Simulation summary

## TiNb2C2 in C2/c
r2SCAN meta-GGA results
formation energy: -0.8 eV per atom